{"compound": "zinc replacing one titanium atom 4.6 Å below the C54 TiSi₂(131) surface terminated by silicon and titanium", "system": "axes a < b < c", "method": "rev-vdW-DF2", "perpendicular height of zinc measured from the outermost atoms of the clean surface [Å]": -4.56, "off-centre displacement of the zinc atom [Å]": 0.05, "shortest Zn–Si distance [Å]": 2.60, "Bader charge of the zinc atom [e]": 0.17, "maximum relaxation distance of any host atom [Å]": 0.23}